Crystal; Space group; Method; Enthalpy of mixing ΔH_mix from the P-6m2 end members MoN and VN [meV per atom]
VMoN2; Pmm2; RPA@r²SCAN; -26.43